First-principles data

clean W(110) surface, C atom (bonded to 3 H and C) of intact adsorbed Pt(MeCp)Me3, surface coverage 0.88 nm⁻² | r²SCAN ΔSCF on r²SCAN+rVV10 geometries (remark: not checked against measurements; partly dissociated, with a bond stretched by over 18%; at best metastable, as a reacted form is lower) | core-level C 1s binding-energy shift (relative to C bonded to 3 H and C in gaseous Pt(MeCp)Me3, after adding the adsorbate-free surface's work function) -1.04 eV | initial-state part of the C 1s shift (relative to C bonded to 3 H and C in gaseous Pt(MeCp)Me3, after adding the adsorbate-free surface's work function) 1.36 eV | final-state (screening) part of the C 1s shift (relative to C bonded to 3 H and C in gaseous Pt(MeCp)Me3, after adding the adsorbate-free surface's work function) -2.40 eV
amorphous phase of La2Si2O7, one Ar atom, lowest-energy site in one cell, centered 2.89 Å from the nearest atom of the pristine glass, shortest contact Ar–O 2.99 Å | PBE0-D3(BJ) on r²SCAN+rVV10 geometries (remark: not checked against measurements; a learned potential made the glass) | E_sol (vs. free gas, < 0 if bound) -0.06 eV
cluster of 4 Nb atoms on Al(111), not reacted with the substrate | GGA-PBEsol (remark: the same calculation in r2SCAN+rVV10 missed its lab check; rests on an intact structure that is metastable against reacting with the surface) | ΔE(upright or heaped − flat-lying) 0.93 eV
monoclinic ZrO2 [P21/c], substitutional Hf impurity at the Zr site next to a substitutional Y impurity at the Zr site, charge +1, spin 1, about C1 symmetry, nucleus: O with 2 Zr at 2.01 to 2.14 Å and 1 Y at 2.17 Å, 2.83 Å from the atom with the most spin | HSE | p-projected spin magnetization within the atom's PAW sphere 0.034 electrons
MoSi2 [I4/mmm], added Sn atom, having taken the site of one Si, which it pushed off | r²SCAN | Sn magnetic moment 0 Bohr magnetons | Ω_rel 28.0 Å3 | closest Sn-Mo contact 2.69 angstrom | closest Sn-Si contact 2.71 angstrom
wurtzite AlN [P63mc], substitutional Ni impurity at the Al site, -1 charge state with 2 unpaired e⁻ | GGA-PBEsol (remark: from a small supercell, whose images affect the defect strongly) | radial distance R of the 2 nearest N atoms from Ni 1.98 angstrom | d(Ni–N) for the 3rd nearest N atom 1.99 angstrom | d(Ni–N) for the 4th nearest N atom 2.01 angstrom
ZnInGaO4 [R3m], Ag on Zn's site, ordered model, charge +1 | HSE (remark: its small supercell probably lowers the symmetry) | minimum silver–oxygen separation r_min 1.98 angstrom | Ag–O stretching force constant for the nearest O atom 11.0 eV/Å² | d(Ag–O) for the 2nd closest O atom 2.02 angstrom | bond-stretching force constant between silver and its 2nd closest oxygen atom 8.5 eV/Å² | silver–oxygen separation for the 3rd to 4th closest neighbouring oxygen atoms 2.14 angstrom | spring constant for stretching between silver and the 3rd to 4th closest oxygen atoms 4.0 eV/Å²
wurtzite AlN carrying Si on the cation sublattice at 2.08% site occupancy and C on the anion sublattice at 2.08% site occupancy, stress-free, single Al47SiCN47 special quasirandom structure, lowest-barrier path found without constraints for polarization reversal in 48 formula units | DFT-LDA (remark: not checked against measurements) | energy barrier for polarization reversal 91.7 meV per formula unit
Ru [P63/mmc], cleavage through a sheet of Cd on Ru sites in the (0001) plane, 3.95 Cd per nm² or 1 per 4 primitive cells of the plane, neutral cell, cut between atomic planes 2.13 Å apart | r²SCAN (remark: r2SCAN probably overstates the clean faces' magnetism) | rigid-body separation energy E_sep at a crack opening of 2.2 Å 4.362 J/m^2 | unrelaxed W_sep at large separation 4.778 J/m^2
amorphous In-Ga-Zn oxide (In:Ga:Zn = 3:2:1), In atom (bonded to 6 O; 3.00 Å from the defect) at interstitial H (charge -1; as H on metal; nearest metals Zn at 1.8 Å, In at 1.9 Å, Ga at 2.6 Å, Ga at 3.0 Å and In at 3.0 Å) | HSE06 on r²SCAN geometries (remark: such values missed their lab check, which had only other elements; a learned potential made the glass; usually not the lowest form at this charge) | quadrupole coupling constant C_Q of ¹¹⁵In -146 MHz
reaction Ir(C2H4)2(Cp)* → Ir(cyclo[CCHCHCHCH])(C2H4)2* + H* on Ir(211) precovered with 7.7 O per nm², surface cell area 1.82 nm² | harmonic transition-state theory on r²SCAN+rVV10//rev-vdW-DF2 (remark: the same calculation in rev-vdW-DF2 missed its lab check on clean surfaces' barriers; any barrier to entering the layer is left out; may be too fast, as any rise to the separated fragments isn't counted) | log10(reaction probability per collision from the gas) at 300 °C, site blocking by the layer ignored 0.0
Si2CN4 [Aea2], Ir on C's site, with the pure elements as reservoirs | r²SCAN with HSE06 band edges (remark: not converged with the cell's size; not checked against measurements) | defect formation energy with EF halfway between the VBM and CBM 4.86 eV | energetically most favorable charge state, Fermi level halfway between VBM and CBM -1 e
TiN [Fm-3m], Be diffusion by exchange with a vacancy, substitutional on the N site, paired with V_N | PBEsol on r²SCAN geometries (remark: the same calculation in r2SCAN missed its lab check) | Ea for diffusion at constant cv 2.16 eV
OH-terminated α-cristobalite SiO2(101) with 4.9 single Si-OH groups per nm², band of the O-H stretch of hydrogen-bonded OH bonded to Si (one mode per cell) at the reacting site before the step O-Hf(C5H5)2Cl* + H2O → O-Hf(C5H5)2(OH)* + HCl (earlier: HfCp2Cl2 binds at O-H and loses Cl as HCl), cell area 1.6 nm² | r²SCAN+rVV10 | average length of the stretching bonds 0.973 angstrom | axial component of the bond's Cartesian interatomic force constant 43.5 eV/Å² | H···Cl H-bond distance 2.21 angstrom
A-La2O3, substitutional Al impurity at the La site next to a La vacancy, charge -3, atom: Al with 4 O at 1.78 to 1.83 Å, part of the defect | r²SCAN | ground-state Bader charge of Al 2.45 e
zinc-blende Si0.5Ge0.5, substitutional P impurity at the Ge site next to a substitutional Sb impurity at the Si site, an ordered alloy, charge +1, spin 1/2, about C3v symmetry, nucleus: Ge with 3 Si at 2.38 to 2.39 Å and 1 Sb at 2.61 Å, 4.43 Å from the atom with the most spin, mean of 3 alike | r²SCAN on HSE06 geometries (remark: the isotropic part lacks core polarization) | ⁷³Ge Fermi contact hyperfine interaction -2.84 MHz | ⁷³Ge dipolar hyperfine constant T (A∥ = a_iso + 2T) -1.72 MHz
TiSi [Pnma], diffusion of interstitial Zn, lattice constants b < c < a | optB86b-vdW on r²SCAN geometries (remark: not checked against measurements) | Em along [010] 1.98 eV | Em (3D) 2.39 eV | transition-state solution energy of Zn, highest saddle, vs. elemental bulk Zn 5.64 eV
an O vacancy near the interface of SiO2 on Si(001) (model 3), 0.9 Å into the Si from interface 1, total charge 0, reaction: among the atoms of Si-Si + NH3, a step that breaks N-H and forms Si-H | r²SCAN (remark: one path at one site in one model; not checked against measurements) | relative energy of the initial state (zero: separated neutral site and NH3 gas molecule) -0.32 eV | final-state energy relative to the isolated neutral site and gas-phase NH3 -0.70 eV
surface reaction CF2C(O)CHC(CF)O* → CC(O)CHC(CF2)O* + F* over η2-CuAl(001) (Al/Cu termination, b < c < a setting) | optB88-vdW//rev-vdW-DF2 (remark: not checked against measurements) | reaction energy E_rxn, non-interacting separate adsorbates -2.48 eV
AlAs (F-43m) with Si replacing 3.12% of the As atoms (6.8×10²⁰ cm⁻³), neutral dopants arranged periodically, fixed undoped r2SCAN cell, without spin-orbit interaction | LAK on r²SCAN geometries (remark: not checked against measurements) | dopant-induced energy shift of the lowest-lying state split from the valence-band edge -0.407 eV | spectral weight in the lowest-energy level arising from valence band edge splitting 15 % | Ev(doped) − Ev(undoped) for the second-lowest sublevel of the split edge 0.166 eV | VBM spectral weight (second split component from the bottom) 85 %
H abstraction from the hfac ligand, Rh(hfac)(CO)2* → Rh(CF3C(O)CC(CF3)O)(CO)2* + H*, on Al-covered Rh(111) (11.4 nm⁻²), 1.57 nm² cell, hfac: hexafluoroacetylacetonate | rev-vdW-DF2 (remark: this method missed its lab check on clean surfaces' barriers; the layer has a lower arrangement that the search missed; the surface itself rearranges; the layer rearranges into a higher form than its reference, and a lower one may exist; the search may have missed a lower arrangement of the layer) | saddle-point energy with respect to the gaseous reactant -3.15 eV
Ta [P42/mnm], diffusion of interstitial H, H in 3-fold Ta coordination at the rate-determining saddle point for three-dimensional diffusion | r²SCAN | Bader charge on H -0.68 e | hydrogen atomic volume V from Bader partitioning 4.5 Å3
orthorhombic GeSe, interstitial K atom | HSE (remark: this charge state isn't settled) | shortest K–Se bond length, q = +1 2.78 angstrom | shortest K–Se bond length, q = -1 2.82 angstrom
rutile TiO2 [P42/mnm], Ru on Ti's site, net spin 1 μB at charge +3 and 2 μB at charge +2 | HISS (remark: the carrier changes its orbital on the way; depends on the cell's size; such barriers missed their lab check, and real ones can be far lower) | Marcus barrier for electron capture in charge state +3 2.44 eV